Simulation summary

Calculations on the reaction HCO* → CO* + H* on Ir(100) with r2SCAN+rVV10//rev-vdW-DF2 (remark: the same calculation in rev-vdW-DF2 missed its lab check; the saddle is mainly another motion than the bond's breaking) yield an Ea from the adsorbed reactant of 0.84 eV.